- Ba2 O5 V2 (space group P4/mmm): r2SCAN meta-GGA ΔE_f -2.8 eV per atom
- Dy2Pd3Sb4 (space group P4mm), no spin: r²SCAN+rVV10 ΔE_f -0.8 eV per atom
- In12 P10 S3 (space group Cc): r²SCAN+rVV10 ΔE_f -0.4 eV per atom
- NiPd4Au6 (space group C2/m): DFT (PBEsol) ΔE_f 0.0 eV per atom
- Be1 Ca1 Mn3 O8 (space group R-3m): HSE06 hybrid DFT ΔE_f -1.9 eV per atom
- O1 Sc1 Sr1 (space group Cmcm): r2SCAN meta-GGA ΔE_f -2.1 eV per atom
- Al1 Ti2 V5 (space group P4/mmm): r2SCAN meta-GGA ΔE_f -0.2 eV per atom
- O6 Sc2 Sn1 Ti1 (space group P-1): r²SCAN+rVV10 ΔE_f -3.2 eV per atom
- Sc2 Se5 Sn1 (space group C2/m): r²SCAN+rVV10 ΔE_f -1.4 eV per atom
- Al1 N1 Zn1 (space group R3m), non-spin-polarized: r2SCAN meta-GGA ΔE_f -0.9 eV per atom
- Sb1 Te1 Th2 (space group Fm-3m): r²SCAN+rVV10 ΔE_f -1.1 eV per atom
- As1 O5 V1 (space group Cc): r2SCAN meta-GGA ΔE_f -1.5 eV per atom
- Be1 C3 Li2 (space group Pmma): r2SCAN meta-GGA ΔE_f 0.1 eV per atom
- La2Sc3Ni5 (space group Pmmn): r2SCAN meta-GGA ΔE_f -0.3 eV per atom
- C1 Y9 (space group R-3m): r2SCAN meta-GGA ΔE_f -0.1 eV per atom
- Ba4ZnScOsMoO12 (space group P63mc): r²SCAN+U+rVV10 ΔE_f -2.7 eV per atom
- Ag2 Hf1 O5 Pt1 (space group P-1): r2SCAN meta-GGA ΔE_f -1.5 eV per atom
- HfTi2N4 (space group Cmcm): r2SCAN meta-GGA ΔE_f -1.7 eV per atom
- As1 Ga5 Sc1 (space group Cmcm): r2SCAN meta-GGA ΔE_f -0.4 eV per atom
- Ga3 Ge1 Y1 (space group P21/m): r2SCAN meta-GGA ΔE_f -0.5 eV per atom
- N3 Nb1 Sn1 Sr1 (space group P4/nmm): r2SCAN meta-GGA ΔE_f -0.9 eV per atom
- MgGaAlSnAs4 (space group Pc): r²SCAN+rVV10 ΔE_f -0.4 eV per atom
- CuAl3O6 (space group Ia-3): r2SCAN meta-GGA ΔE_f -2.6 eV per atom
- Ga1 S5 Sn1 Ta1 (space group P-3): r²SCAN+rVV10 ΔE_f -0.8 eV per atom
- Sb2 Se5 W1 (space group P21/c): r²SCAN+rVV10 ΔE_f -0.4 eV per atom
- Al4 Co8 Nb1 Ti3 (space group Pm-3m): DFT (PBEsol) ΔE_f -0.6 eV per atom
- MnScN2 (space group I41/amd): HSE06 hybrid DFT ΔE_f -1.2 eV per atom
- C1 Zr3 (space group P3m1): r2SCAN meta-GGA ΔE_f -0.5 eV per atom
- Ge1 In2 Ti1 (space group Cmcm): r2SCAN meta-GGA ΔE_f -0.1 eV per atom
- Co1 Fe1 Se3 (space group Pmn21): r²SCAN+rVV10 ΔE_f -0.3 eV per atom
- Fe1 Mn1 Se3 Sn1 (space group Pm): r²SCAN+rVV10 ΔE_f -0.5 eV per atom
- Cs13 Fe17 O32 (space group I-4): r²SCAN+U ΔE_f -1.6 eV per atom